Calculated properties

c-elemental silicon, In–Ga complex (InSi–GaSi), charge -1, spin 1/2, about C3v symmetry, nucleus: Si with 4 Si at 2.35 to 2.36 Å, 3.65 Å from the atom with the most spin, mean of 3 alike by r2SCAN on HSE06 geometries (remark: the isotropic part lacks core polarization) → isotropic hyperfine constant a(²⁹Si) -27.0 MHz, anisotropic ²⁹Si hyperfine constant b (A∥ = a + 2b) -3.99 MHz
W (wolfram) (Im-3m, #229), B trapped at a vacancy, relative to the vacancy-free host, B adjacent to 5 W, B2H6 as B source and H2 as by-product by r2SCAN+rVV10 on rescaled r2SCAN geometries (remark: not checked against measurements) → energy of solution ΔE_sol (ZPE not included) 2.98 eV, dissolution energy with r2SCAN zero-point correction 2.60 eV